Relaxed structures from a DFT study of the gas-phase protolysis AlCl3 + CH3CH2OH → Al(CH3CH2O)Cl2 + HCl

They can include metastable forms and fragments. Learned potentials proposed many of the starting structures.

A free molecule (1 Al, 2 C, 2 Cl, 5 H and 1 O atoms, singlet), relaxed in ωB97X-D3(BJ):
11
pbc="F F F"
Al 1.346 -1.35 0.804
C -0.498 1.296 -0.632
H 0.198 1.671 0.137
H 0.003 1.348 -1.611
H -1.372 1.966 -0.653
C -0.922 -0.13 -0.326
H -1.422 -0.174 0.659
H -1.647 -0.485 -1.078
O 0.189 -1.016 -0.354
Cl 2.911 -2.627 0.356
Cl 1.213 -0.499 2.697

The reactants' complex (1 Al, 2 C, 3 Cl, 6 H and 1 O atoms, singlet), relaxed in ωB97X-D3(BJ):
13
pbc="F F F"
Al 0.859 -1.488 0.85
Cl 0.493 -0.38 2.608
Cl 2.712 -1.136 -0.067
Cl 0.146 -3.478 0.848
C 0.18 1.517 -0.589
H 0.912 1.462 0.229
H 0.691 1.297 -1.538
H -0.212 2.545 -0.627
C -0.971 0.566 -0.358
H -1.462 0.742 0.61
H -1.713 0.618 -1.168
O -0.46 -0.808 -0.355
H -1.173 -1.457 -0.443
